DFT results

Task: estimate the PBEsol result for interstitial H at the (-111) twin boundary in monoclinic HfO2 (charge +1, one solute atom per 1.32 nm²) (remark: not checked against measurements; no finite-size charge correction; the two grains differ in potential).
Answer: segregation energy at the most stable site, relative to an interstitial site in bulk HfO2 (negative = favourable) -0.88 eV